First-principles data

We ran r²SCAN-D4//rev-vdW-DF2 on solid Mn(hfac)2(C3H6O)2 (C3H6O has SMILES CC(C)=O) (molecular crystal, space group Cc, an ordered model of a disordered crystal) (remark: the same calculation in rev-vdW-DF2 missed its lab check on differences between like compounds) and found that its magnitude of the static lattice energy (vibrations neglected) is 151.2 kJ mol⁻¹, its ΔH_subl at T = 298 K is 145.3 kJ mol⁻¹ and its change in D4 dispersion energy on sublimation (static, gas minus crystal) is 79.2 kJ mol⁻¹. We ran HSE06 hybrid DFT on O vacancy in the vicinity of the a-SiO2/a-Al2O3 interface (within a-SiO2, 4.7 Å beyond interface 1, first shell of 2 Si) (remark: one site in one model; its rebonding leaves an atom further out short of a bond; this method missed its lab check; includes rebonding) and found that its ΔQ (+2/0) is 20.1 amu^½ Å.